1. HfTiTe4 in P2/m: PET-OMat-S (machine-learned potential) (remark: doubtful: it includes the strain energy of another functional's geometry) energy relative to the P2/c structure 1.06 meV/atom